First-principles data

MgLa2TiO6 in P21/c, No. 14, (0 1 0) surface plane, 11.3 Å film by LDA → E_vac − E_CBM 3.14 eV